Computed values

Formula; Space group; Functional; Result
TiSi2-type TiGe2; -; SOGGA; ΔHf -0.59 eV/atom
Ba1 Mg2 N2; P-3m1, trigonal; SevenNet-0 (machine-learned potential); volume per atom 16.1 Å^3/atom
B1 Si2 Zr6; P-62m, hexagonal; r²SCAN; "ρ 6.053 g/cc; average nearest-neighbour interatomic distance 2.711 Å; unit-cell parameter a 7.339 Å; c lattice constant 3.614 Å; mean distance between the Zr site and its first-shell neighbors 2.961 Å"
As1 Ga1 In2 N2; P3m1, trigonal; GGA-PBEsol; volume per atom 17.6 Å^3/atom